At the HSE06 hybrid DFT level, Mg4MnSTe4 [I-4, no. 82] shows a computed band gap of 2.88 eV. According to DD-PBE0, Sr4TaSbN2O6 [Amm2, no. 38] has a computed band gap of 4.45 eV. According to r2SCAN meta-GGA, KYIn2Cl6 [R3] (+4.5% shear strain between [1-100] and [0001]) has a computed band gap of 4.00 eV. According to r2SCAN meta-GGA, FePt4Zn [P4/mmm, no. 123] (-3% isotropic strain within the (001) plane) has a computed band gap of 0.00 eV.